Calculated properties

A C atom (bonded to 1 O at 1.43 Å and 3 Si at 1.88 to 1.95 Å; bonded to the added O; 0.7 Å into the 4H-SiC from the interface at the C face (000-1) of 4H-SiC) at interstitial O (charge -2; 0.6 Å into the amorphous SiO2 from the interface at the C face (000-1) of 4H-SiC) in a stack of nitrided SiO2 on the polar faces of 4H-SiC was studied in HSE06 ΔSCF (remark: atoms' shifts narrowly missed their lab check; one small model of the interface; a lower structure may be missing), where its core-level C 1s binding-energy shift (relative to the mean line inside the 4H-SiC without the defect) equals 0.55 eV. Within HISS, a complex of antisite gallium on the zinc sublattice and an oxygen-site vacancy in IGZO [No. 10] (cation-ordered model, O sublattice site surrounded by 3 In + 1 Zn at 2.12 Å on average, spin moment 1 μB at charge +2 and 0 μB at charge +1, higher-energy local minimum at charge +1) (remark: one charge is never the lowest (negative U); the pair isn't bound at some charges; such values missed their lab check) is found to have a vertical emission energy if radiative (electron capture at charge +2) of 0.12 eV, a vertical photoionization energy (electron release from charge +1) of 2.96 eV, a vertical emission energy if radiative (hole capture at charge +1) of 1.08 eV and a vertical photoionization energy (hole release from charge +2) of 3.93 eV.